DFT results

crystal	space group	functional	lowest barrier to long-range interstitial Cu migration with the HSE06 hybrid functional [eV]
orthorhombic KSi2N3	Cmc21	a search for hops corrected in HSE06 (with a learned potential, which alone relaxed some or all structures)	1.018
hexagonal MgMoN2	P63/mmc	HSE06 (on a learned potential's structures, which DFT didn't relax again where its forces were small, with any size correction from that potential's own relaxations, and in HSE06's lattice)	0.959